compound & system & theory & remark & core-level P 2p3/2 binding-energy shift (relative to P bonded to 3 Cl in gaseous PCl3, after adding the adsorbate-free surface's work function) [eV] & initial-state part of the P 2p3/2 shift (relative to P bonded to 3 Cl in gaseous PCl3, after adding the adsorbate-free surface's work function) [eV] & final-state (screening) part of the P 2p3/2 shift (relative to P bonded to 3 Cl in gaseous PCl3, after adding the adsorbate-free surface's work function) [eV] \\
\hline
bare NiSi(010), in the setting Pnma, whose b is the shortest axis & P atom (bonded to 3 Cl, and to 2 Si of the surface) of intact adsorbed PCl3, coverage 0.89 per nm² & r2SCAN ΔSCF on r2SCAN+rVV10 geometries & not checked against measurements; the thin slab distorts; the surface is metastable, as it has a lower form; at best metastable, as a reacted form is lower & -4.17 & -0.57 & -3.60 \\